Simulation summary

Formula	Symmetry	Theory	Result
orthorhombic ordered Si0.1Ge0.9	Imm2, orthorhombic	r²SCAN	theoretical minimum vertical band gap 0.662 eV
MnLi	Pm-3m	PET-OMat-S (machine-learned potential)	ΔEf 0.5 eV atom⁻¹
Cs2FCl	R-3m	SevenNet-0 (machine-learned potential)	Voigt–Reuss–Hill shear modulus 6.89 GPa; E_VRH 18.18 GPa; single-crystal elastic constant C11 25.73 GPa; single-crystal elastic constant C12 14.20 GPa; single-crystal elastic constant C13 11.81 GPa; single-crystal elastic constant C33 24.30 GPa
trigonal Ga2CS	P3m1, trigonal	LDA	softest optical mode frequency at q = 0 (negative if unstable) 99.99 cm-1